First-principles data

Q: What does r2SCAN give for MgAl2O4 spinel (Fd-3m, No. 227)?
A: The bulk over shear modulus is 1.88, the longitudinal sound speed is 9.79 km/s, the transverse sound speed is 5.47 km/s, the mean sound speed is 6.08 km/s, the Debye temperature is 857 K and the minimum lattice thermal conductivity is 2.6 W/(m K).
Measurements on it find a longitudinal speed of sound of 9.95 km/s (spinel, mean value for mineral), a transverse speed of sound of 5.49 km/s (spinel, 298 K, zero-pressure intercept of fit to high-pressure data, sideband fluorescence) and a Debye temperature of 860 K.

Q: What does r2SCAN give for rhombohedral Ca3PdZn8 (R-3m, No. 166) (remark: metallic, and in good metals electrons carry most of the heat)?
A: The bulk over shear modulus is 2.05, the longitudinal sound speed is 4.45 km/s, the transverse sound speed is 2.42 km/s, the mean sound speed is 2.70 km/s, the Debye temperature is 306 K and the minimum lattice thermal conductivity is 0.75 W/(m K).

Q: What does r2SCAN give for tetragonal YAuGa6 (P4/mmm, No. 123) (remark: metallic, and in good metals electrons carry most of the heat)?
A: The bulk over shear modulus is 5.25, the longitudinal sound speed is 3.73 km/s, the transverse sound speed is 1.45 km/s, the mean sound speed is 1.65 km/s, the Debye temperature is 184 K and the minimum lattice thermal conductivity is 0.52 W/(m K).

Task: estimate the r2SCAN result for monoclinic Mg4Pd2In3 (C2/m, No. 12) (remark: metallic, and in good metals electrons carry most of the heat).
Answer: bulk over shear modulus 2.10, longitudinal sound speed 4.24 km/s, transverse sound speed 2.29 km/s, mean sound speed 2.56 km/s, Debye temperature 280 K and minimum lattice thermal conductivity 0.66 W/(m K)

Task: estimate the r2SCAN result for rhombohedral MnNi3 (R-3m, No. 166) (remark: metallic, and in good metals electrons carry most of the heat).
Answer: bulk over shear modulus 2.05, longitudinal sound speed 6.00 km/s, transverse sound speed 3.26 km/s, mean sound speed 3.64 km/s, Debye temperature 484 K and minimum lattice thermal conductivity 1.4 W/(m K)

Q: What does r2SCAN give for orthorhombic Mg3ZrPt2 (Pmc21, No. 26) (remark: metallic, and in good metals electrons carry most of the heat)?
A: The bulk over shear modulus is 3.58, the longitudinal sound speed is 4.06 km/s, the transverse sound speed is 1.83 km/s, the mean sound speed is 2.07 km/s, the Debye temperature is 232 K and the minimum lattice thermal conductivity is 0.61 W/(m K).

Q: What does r2SCAN give for monoclinic SnPO4 (P21/c, No. 14)?
A: The bulk over shear modulus is 1.26, the longitudinal sound speed is 4.98 km/s, the transverse sound speed is 3.09 km/s, the mean sound speed is 3.41 km/s, the Debye temperature is 427 K and the minimum lattice thermal conductivity is 1.1 W/(m K).

Q: What does r2SCAN give for monoclinic BiSnF5 (Cm, No. 8)?
A: The bulk over shear modulus is 1.85, the longitudinal sound speed is 2.60 km/s, the transverse sound speed is 1.46 km/s, the mean sound speed is 1.62 km/s, the Debye temperature is 194 K and the minimum lattice thermal conductivity is 0.49 W/(m K).